First-principles data

formula & symmetry & theory & mean ε2 over 800–2500 nm (interband only, no Drude term) \\
\hline
SmRu2Si2 & I4/mmm & r2SCAN & 21 \\
MnHfGe & I4/mmm & r2SCAN & 26 \\
GaZr$_4$C$_2$P & P$\bar{6}$m2 & r2SCAN & 19 \\
Ta4GeC2N & P-6m2 & r2SCAN & 39 \\
AgPrAs$_2$ & Pnma & r2SCAN & 13 \\
TiPd6Au2 & C2/m & r2SCAN & 57 \\
L10 PtNi & - & r2SCAN & 42 \\
ZnAg$_4$Pd$_5$ & P4/mmm & r2SCAN & 16 \\
AlIr$_2$Sc & P4/mmm & r2SCAN & 31 \\
YScMgRu & P4mm & r2SCAN & 32 \\
Pd$_9$Ta$_2$Mg & I4/mmm & r2SCAN & 37 \\
CuCoAs & P4/nmm & r2SCAN & 26 \\
Sc3ZrBi4 & Cmmm & r2SCAN+rVV10 & 13 \\
Ir5Zn2SiB2 & P4/mbm & r2SCAN & 22 \\
IrCa$_6$Sr$_2$ & Fm$\bar{3}$m & r2SCAN & 26 \\
AcThTe6 & Amm2 & r2SCAN+rVV10 & 7.9 \\
Pd$_9$Nb$_2$Sc & I4/mmm & r2SCAN & 27 \\
SnAu$_3$Ba$_2$Sb$_4$ & P$\bar{4}$m2 & r2SCAN+rVV10 & 20 \\
Y$_3$LaSe$_4$ & Pm$\bar{3}$m & r2SCAN+rVV10 & 2.7 \\
Y$_4$Ca$_2$Sb$_3$N$_2$ & I4/mmm & r2SCAN+rVV10 & 5.5 \\
AuTeSe$_4$ & C2/m & r2SCAN+rVV10 & 21 \\
PtTmP & P$\bar{6}$m2 & r2SCAN & 13 \\
ZnPd$_9$Sc$_2$ & P4/mmm & r2SCAN & 28 \\
MoScGe & Pnma & r2SCAN & 25 \\
Fe3Co4Ir & P4/mmm & r2SCAN & 33 \\
SnNiTe & Pmn2$_1$ & r2SCAN & 20 \\
EuRu2As2 & I4/mmm & r2SCAN & 21 \\
BaPt3As & Cmcm & r2SCAN & 27 \\
Rh$_5$HfP & P4/mmm & r2SCAN & 40 \\
PuBr$_2$ & P$\bar{3}$m1 & r2SCAN+rVV10 & 12 \\
W$_2$V$_3$Ti & P$\bar{3}$m1 & r2SCAN & 52 \\
Tm5Ir3 & P63/mcm & r2SCAN & 41 \\